DFT results

amorphous InGaZnO4 cooled from the melt at 3 K/ps, O atom (bonded to 3 Ga; 2.98 Å from the defect) at interstitial H (charge -1; as H on metal; nearest metals Ga at 1.6 Å, Zn at 2.0 Å, Zn at 2.4 Å, Ga at 3.1 Å and Zn at 3.1 Å) / r²SCAN (remark: not checked against measurements; a learned potential made the glass; usually not the lowest form at this charge; without the cell's charged background, about 0.2 eV higher per unit of positive charge; with the core hole its sign may differ) / initial-state ΔBE(O 1s) vs. the O mean in the defect-free film: 0.08 eV / O 1s BE shift (initial state only, same atom, defective minus pristine): -0.13 eV
amorphous InZnO_x (In/Zn = 1/3), O atom (bonded to 1 In and 4 Zn; 3.04 Å from the defect) at an O vacancy (charge +2; the missing O was bonded to 1 In and 3 Zn; nearest metals Zn at 2.0 Å, Zn at 2.3 Å, In at 2.6 Å, Zn at 2.7 Å and Zn at 3.3 Å) / r²SCAN (remark: not checked against measurements; a learned potential made the glass; without the cell's charged background, about 0.2 eV higher per unit of positive charge; with the core hole its sign may differ) / initial-state ΔBE(O 1s) vs. the O mean in the defect-free film: 0.36 eV / O 1s BE shift (initial state only, same atom, defective minus pristine): 0.02 eV
amorphous InZnO_x (In/Zn = 5/1), O atom (bonded to 3 In; 3.64 Å from the defect) at an O vacancy holding one H (charge +1; as H on metal; the missing O was bonded to 4 In; nearest metals In at 2.0 Å, In at 2.2 Å, In at 2.8 Å, In at 3.0 Å and In at 3.6 Å) / r²SCAN (remark: not checked against measurements; a learned potential made the glass; without the cell's charged background, about 0.2 eV higher per unit of positive charge; with the core hole its sign may differ) / initial-state ΔBE(O 1s) vs. the O mean in the defect-free film: 0.04 eV / O 1s BE shift (initial state only, same atom, defective minus pristine): 0.00 eV
amorphous InGaO_x (In/Ga = 1/1), O atom (bonded to 3 In and 1 Ga; 3.53 Å from the defect) at interstitial H (charge -1; as a hydroxyl; nearest metals In at 2.6 Å, In at 2.7 Å, Ga at 2.8 Å, In at 2.8 Å and In at 3.0 Å) / r²SCAN (remark: not checked against measurements; a learned potential made the glass; the structure isn't a minimum in HSE06; metals trap two of the electrons, and in HSE06 such forms are almost never as stable as charge +1; includes a lasting rearrangement of the glass; without the cell's charged background, about 0.2 eV higher per unit of positive charge; with the core hole its sign may differ) / initial-state ΔBE(O 1s) vs. the O mean in the defect-free film: 0.51 eV / O 1s BE shift (initial state only, same atom, defective minus pristine): 0.39 eV
amorphous InGaZnO_x (In/Ga/Zn molar ratio 3/1/1), O atom (bonded to 2 In and 2 Zn; 2.66 Å from the defect) at an O vacancy (charge 0; the missing O was bonded to 1 In and 3 Zn; nearest metals In at 1.2 Å, Zn at 2.0 Å, Zn at 2.4 Å, Zn at 2.8 Å and Zn at 3.3 Å) / r²SCAN (remark: not checked against measurements; a learned potential made the glass; with the core hole its sign may differ) / initial-state ΔBE(O 1s) vs. the O mean in the defect-free film: -0.09 eV / O 1s BE shift (initial state only, same atom, defective minus pristine): 0.10 eV
amorphous InGaZnO_x (In/Ga/Zn molar ratio 1/1/2), O atom (neighbours Zn at 1.93 Å (which has 4 O), Zn at 2.01 Å (4 O), Zn at 2.03 Å (4 O), In at 2.11 Å (5 O)), pristine structure from quench run 2 / r²SCAN (remark: not checked against measurements; a learned potential made the glass) / initial-state ΔBE(O 1s) vs. the O mean in the defect-free film: 0.38 eV
amorphous In-Ga-Zn oxide (In:Ga:Zn = 4:1:1), O atom (bonded to 3 In and 1 Zn; 2.91 Å from the defect) at an O vacancy holding one H (charge +1; as H on metal; the missing O was bonded to 2 In and 1 Ga; nearest metals In at 2.0 Å, In at 2.2 Å, Ga at 2.9 Å, In at 3.3 Å and In at 3.9 Å) / r²SCAN (remark: not checked against measurements; a learned potential made the glass; includes a lasting rearrangement of the glass; without the cell's charged background, about 0.2 eV higher per unit of positive charge; with the core hole its sign may differ) / initial-state ΔBE(O 1s) vs. the O mean in the defect-free film: 0.08 eV / O 1s BE shift (initial state only, same atom, defective minus pristine): -0.03 eV
amorphous InGaZnO_x (In/Ga/Zn molar ratio 1/2/1), O atom (bonded to 2 Ga and 1 Zn; 2.91 Å from the defect) at an O vacancy holding one H (charge +1; as H on metal; the missing O was bonded to 1 In, 1 Ga and 1 Zn; nearest metals Ga at 1.8 Å, In at 2.1 Å, Zn at 2.5 Å, Ga at 2.8 Å and Zn at 3.4 Å) / r²SCAN (remark: not checked against measurements; a learned potential made the glass; without the cell's charged background, about 0.2 eV higher per unit of positive charge; with the core hole its sign may differ) / initial-state ΔBE(O 1s) vs. the O mean in the defect-free film: 0.15 eV / O 1s BE shift (initial state only, same atom, defective minus pristine): 0.08 eV
amorphous InGaZnO_x (In/Ga/Zn molar ratio 5/1/3), O atom (bonded to 3 In and 1 Zn; 3.19 Å from the defect) at an O vacancy (charge 0; the missing O was bonded to 3 In and 1 Ga; nearest metals In at 2.0 Å, In at 2.1 Å, In at 2.3 Å, Ga at 2.6 Å and In at 3.5 Å) / r²SCAN (remark: not checked against measurements; a learned potential made the glass; it may ionize in a larger cell; with the core hole its sign may differ) / initial-state ΔBE(O 1s) vs. the O mean in the defect-free film: -0.21 eV / O 1s BE shift (initial state only, same atom, defective minus pristine): -0.13 eV
amorphous In-Ga-Zn oxide (In:Ga:Zn = 2:1:3), O atom (bonded to 2 In and 2 Zn; 3.97 Å from the defect) at an O vacancy (charge 0; the missing O was bonded to 2 In, 1 Ga and 1 Zn; nearest metals In at 1.9 Å, In at 2.2 Å, Ga at 2.4 Å, Zn at 3.0 Å and Zn at 3.4 Å) / r²SCAN (remark: not checked against measurements; a learned potential made the glass; includes a lasting rearrangement of the glass; with the core hole its sign may differ) / initial-state ΔBE(O 1s) vs. the O mean in the defect-free film: 0.23 eV / O 1s BE shift (initial state only, same atom, defective minus pristine): -0.08 eV
amorphous In-Ga-Zn oxide (In:Ga:Zn = 5:1:6), O atom (bonded to 2 In and 2 Zn; 3.26 Å from the defect) at interstitial H (charge +1; as a hydroxyl; nearest metals Zn at 2.3 Å, Zn at 2.5 Å, In at 2.5 Å, In at 2.7 Å and In at 2.9 Å) / r²SCAN (remark: not checked against measurements; a learned potential made the glass; without the cell's charged background, about 0.2 eV higher per unit of positive charge; with the core hole its sign may differ) / initial-state ΔBE(O 1s) vs. the O mean in the defect-free film: 0.03 eV / O 1s BE shift (initial state only, same atom, defective minus pristine): 0.12 eV
amorphous-phase Ga2O3, O atom (bonded to 3 Ga; 3.54 Å from the defect) at interstitial H (charge +1; as a hydroxyl; nearest metals Ga at 2.3 Å, Ga at 2.3 Å, Ga at 2.8 Å, Ga at 2.8 Å and Ga at 3.2 Å) / r²SCAN (remark: not checked against measurements; a learned potential made the glass; without the cell's charged background, about 0.2 eV higher per unit of positive charge; with the core hole its sign may differ) / initial-state ΔBE(O 1s) vs. the O mean in the defect-free film: 0.12 eV / O 1s BE shift (initial state only, same atom, defective minus pristine): 0.27 eV
amorphous InGaO_x (In/Ga = 3/1), O atom (bonded to 3 In and 1 Ga; 2.61 Å from the defect) at an O vacancy holding one H (charge +1; as H on metal; the missing O was bonded to 1 In and 2 Ga; nearest metals Ga at 2.1 Å, In at 2.3 Å, Ga at 2.7 Å, Ga at 3.3 Å and In at 3.5 Å) / r²SCAN (remark: not checked against measurements; a learned potential made the glass; without the cell's charged background, about 0.2 eV higher per unit of positive charge; with the core hole its sign may differ) / initial-state ΔBE(O 1s) vs. the O mean in the defect-free film: 0.29 eV / O 1s BE shift (initial state only, same atom, defective minus pristine): 0.10 eV
amorphous InGaZnO_x (In/Ga/Zn molar ratio 2/1/1), O atom (bonded to 2 In and 1 Ga; to 2 In, 1 Ga and 1 Zn without the defect; 3.15 Å from the defect) at interstitial H (charge -1; as a hydroxyl; nearest metals In at 2.6 Å, In at 2.7 Å, Zn at 2.8 Å, Ga at 2.8 Å and Zn at 3.2 Å) / r²SCAN (remark: not checked against measurements; a learned potential made the glass; it may ionize in a larger cell; metals trap two of the electrons, and in HSE06 such forms are almost never as stable as charge +1; without the cell's charged background, about 0.2 eV higher per unit of positive charge; with the core hole its sign may differ) / initial-state ΔBE(O 1s) vs. the O mean in the defect-free film: -0.29 eV / O 1s BE shift (initial state only, same atom, defective minus pristine): -0.33 eV
amorphous GaZnO_x (Ga/Zn = 2/1), O atom (bonded to 3 Ga; 3.15 Å from the defect) at an O vacancy (charge +2; the missing O was bonded to 3 Ga; nearest metals Ga at 2.2 Å, Ga at 2.2 Å, Ga at 2.8 Å, Ga at 3.3 Å and Zn at 3.4 Å) / r²SCAN (remark: not checked against measurements; a learned potential made the glass; includes a lasting rearrangement of the glass; without the cell's charged background, about 0.2 eV higher per unit of positive charge; with the core hole its sign may differ) / initial-state ΔBE(O 1s) vs. the O mean in the defect-free film: 0.10 eV / O 1s BE shift (initial state only, same atom, defective minus pristine): 0.20 eV
amorphous Ga-Zn oxide (Ga:Zn = 1:2), O atom (bonded to 4 Zn; 2.98 Å from the defect) at an O vacancy (charge 0; the missing O was bonded to 1 Ga and 3 Zn; nearest metals Zn at 1.5 Å, Ga at 1.7 Å, Zn at 2.0 Å, Zn at 3.1 Å and Zn at 3.2 Å) / r²SCAN (remark: not checked against measurements; a learned potential made the glass; with the core hole its sign may differ) / initial-state ΔBE(O 1s) vs. the O mean in the defect-free film: -0.17 eV / O 1s BE shift (initial state only, same atom, defective minus pristine): -0.10 eV
amorphous InGaZnO_x (In/Ga/Zn molar ratio 10/1/1), O atom (bonded to 4 In; 3.61 Å from the defect) at interstitial H (charge -1; as H on metal; nearest metals In at 1.8 Å, In at 1.9 Å, Ga at 3.1 Å, Ga at 3.3 Å and In at 3.3 Å) / r²SCAN (remark: not checked against measurements; a learned potential made the glass; usually not the lowest form at this charge; includes a lasting rearrangement of the glass; without the cell's charged background, about 0.2 eV higher per unit of positive charge; with the core hole its sign may differ) / initial-state ΔBE(O 1s) vs. the O mean in the defect-free film: -0.01 eV / O 1s BE shift (initial state only, same atom, defective minus pristine): -0.11 eV
amorphous In-Ga-Zn oxide (In:Ga:Zn = 3:2:1), O atom (bonded to 3 In and 1 Ga; 3.31 Å from the defect) at interstitial H (charge +1; as a hydroxyl; nearest metals Zn at 2.4 Å, Ga at 2.5 Å, In at 2.6 Å, In at 2.9 Å and Ga at 3.0 Å) / r²SCAN (remark: not checked against measurements; a learned potential made the glass; without the cell's charged background, about 0.2 eV higher per unit of positive charge; with the core hole its sign may differ) / initial-state ΔBE(O 1s) vs. the O mean in the defect-free film: 0.20 eV / O 1s BE shift (initial state only, same atom, defective minus pristine): 0.04 eV
amorphous InGaZnO_x (In/Ga/Zn molar ratio 4/2/3), O atom (bonded to 1 In, 2 Ga and 1 Zn; 3.94 Å from the defect) at interstitial H (charge +1; as a hydroxyl; nearest metals In at 2.7 Å, Ga at 2.7 Å, In at 2.8 Å, In at 2.8 Å and Ga at 3.2 Å) / r²SCAN (remark: not checked against measurements; a learned potential made the glass; without the cell's charged background, about 0.2 eV higher per unit of positive charge; with the core hole its sign may differ) / initial-state ΔBE(O 1s) vs. the O mean in the defect-free film: 0.29 eV / O 1s BE shift (initial state only, same atom, defective minus pristine): 0.22 eV
amorphous InGaZnO_x (In/Ga/Zn molar ratio 1/3/6), O atom (bonded to 2 In and 2 Zn; 3.69 Å from the defect) at interstitial H (charge -1; as H on metal; nearest metals Zn at 1.6 Å, Zn at 1.6 Å, In at 2.7 Å, Zn at 3.1 Å and Zn at 3.2 Å) / r²SCAN (remark: not checked against measurements; a learned potential made the glass; usually not the lowest form at this charge; includes a lasting rearrangement of the glass; without the cell's charged background, about 0.2 eV higher per unit of positive charge; with the core hole its sign may differ) / initial-state ΔBE(O 1s) vs. the O mean in the defect-free film: -0.02 eV / O 1s BE shift (initial state only, same atom, defective minus pristine): 0.06 eV
amorphous In-Zn oxide (In:Zn = 2:1), O atom (bonded to 2 In and 1 Zn; 3.27 Å from the defect) at an O vacancy (charge +2; the missing O was bonded to 3 In; nearest metals In at 2.1 Å, In at 2.6 Å, In at 3.4 Å, In at 3.5 Å and In at 3.5 Å) / r²SCAN (remark: not checked against measurements; a learned potential made the glass; without the cell's charged background, about 0.2 eV higher per unit of positive charge; with the core hole its sign may differ) / initial-state ΔBE(O 1s) vs. the O mean in the defect-free film: -0.54 eV / O 1s BE shift (initial state only, same atom, defective minus pristine): -0.09 eV